Computed values

With r2SCAN, we obtain for V on Au's site at the coherent twin boundary on (111) in Au [Fm-3m] (remark: an electronic state is unsure) a μ(V) at the nearest site to the fault plane of 2.53 μB and a magnetic moment of the vanadium atom at a site remote from the fault plane of 2.53 μB.
Calculations on V on Cu's site at the top of the slip by 1/2[1-10] on (110) in cubic copper (Cu) [#225] with r2SCAN yield a μ(V) at the nearest site to the fault plane of 2.12 μB and a magnetic moment of the vanadium atom at a site remote from the fault plane of 2.00 μB.